Computed values

Mn4ZnAlC2 (No. 187) was studied in r2SCAN (remark: metallic, and in good metals electrons carry most of the heat), where its bulk over shear modulus equals 1.44, its longitudinal sound speed equals 6.79 km/s, its transverse sound speed equals 4.08 km/s, its mean sound speed equals 4.51 km/s, its Debye temperature equals 597 K and its minimum lattice thermal conductivity equals 1.6 W/(m K).
MoRu2B4 (No. 71) was studied in r2SCAN (remark: metallic, and in good metals electrons carry most of the heat), where its bulk over shear modulus equals 2.02, its longitudinal sound speed equals 7.87 km/s, its transverse sound speed equals 4.30 km/s, its mean sound speed equals 4.79 km/s, its Debye temperature equals 680 K and its minimum lattice thermal conductivity equals 2.1 W/(m K).
BaInSn4 (No. 71) was studied in r2SCAN (remark: metallic, and in good metals electrons carry most of the heat), where its bulk over shear modulus equals 1.69, its longitudinal sound speed equals 3.18 km/s, its transverse sound speed equals 1.83 km/s, its mean sound speed equals 2.03 km/s, its Debye temperature equals 192 K and its minimum lattice thermal conductivity equals 0.38 W/(m K).
Within r2SCAN, La2Ni5Ir5 (Pmmm) (remark: metallic, and in good metals electrons carry most of the heat) is found to have a bulk over shear modulus of 2.37, a longitudinal sound speed of 4.84 km/s, a transverse sound speed of 2.52 km/s, a mean sound speed of 2.82 km/s, a Debye temperature of 334 K and a minimum lattice thermal conductivity of 0.87 W/(m K).
Within r2SCAN+rVV10, C7H8N2O4S (No. 2) is found to have a bulk over shear modulus of 2.40, a longitudinal sound speed of 3.63 km/s, a transverse sound speed of 1.88 km/s, a mean sound speed of 2.10 km/s, a Debye temperature of 296 K and a minimum lattice thermal conductivity of 0.92 W/(m K).
Within r2SCAN, DyRu3B2 (P6/mmm) (remark: metallic, and in good metals electrons carry most of the heat) is found to have a bulk over shear modulus of 2.13, a longitudinal sound speed of 6.12 km/s, a transverse sound speed of 3.29 km/s, a mean sound speed of 3.67 km/s, a Debye temperature of 465 K and a minimum lattice thermal conductivity of 1.3 W/(m K).
Y2PdCu3Ga4 (No. 115) was studied in r2SCAN (remark: metallic, and in good metals electrons carry most of the heat), where its bulk over shear modulus equals 2.84, its longitudinal sound speed equals 4.65 km/s, its transverse sound speed equals 2.27 km/s, its mean sound speed equals 2.55 km/s, its Debye temperature equals 295 K and its minimum lattice thermal conductivity equals 0.77 W/(m K).
BaCoZnGa2 (No. 123) was studied in r2SCAN (remark: metallic, and in good metals electrons carry most of the heat), where its bulk over shear modulus equals 1.53, its longitudinal sound speed equals 4.43 km/s, its transverse sound speed equals 2.62 km/s, its mean sound speed equals 2.90 km/s, its Debye temperature equals 315 K and its minimum lattice thermal conductivity equals 0.71 W/(m K).